Computed values

At the rVV10 level, hexagonal YPbPI2 (P-6m2, #187) shows a theoretical band gap of 0.6 eV.